First-principles data

S3 Sb1 Sc1 (Pnma, orthorhombic) | r2SCAN | B$_0$ 30 GPa
Cu2 Mg1 O4 Ti1 (P2/m, monoclinic) | r2SCAN+U | B$_0$ 150 GPa
N4 Y3 Zn2 (R-3m, rhombohedral) | r2SCAN | B$_0$ 159 GPa
YZr2Co2NiSb3 (Imm2) | r2SCAN | B$_0$ 126 GPa
Hf1 Te1 (P4/nmm, tetragonal) | r2SCAN+rVV10 | B$_0$ 54 GPa
mercury diiodate (P3, trigonal) | r2SCAN+rVV10 | B$_0$ 38 GPa
B2 C4 Ca1 (Ama2, orthorhombic) | r2SCAN | B$_0$ 147 GPa
iron dioxide (C2/m, monoclinic) | r2SCAN+U | B$_0$ 70 GPa
silicon(IV) sulfide (P4$_2$/nmc, tetragonal) | r2SCAN+rVV10 | B$_0$ 37 GPa
Co3RhSn3Ge3Te6 (R-3) | r2SCAN | B$_0$ 84 GPa
Ge1 Sb1 Se1 (Pnna, orthorhombic) | r2SCAN+D4 | B$_0$ 22 GPa
TiWN2 (P-6m2) | r2SCAN | B$_0$ 335 GPa
LiTi6C5O2 (R3m) | r2SCAN | B$_0$ 210 GPa
Li7MgCu4Si4 (P-43m) | r2SCAN | B$_0$ 76 GPa
Zr3N4 (Fd-3m) | r2SCAN | B$_0$ 216 GPa; vs experimental value: Zr3N4 (cubic (c-Zr3N4), I-43d): bulk modulus 219 GPa
Cu1 P1 Se3 Tl1 (P2$_1$/c, monoclinic) | r2SCAN | B$_0$ 18 GPa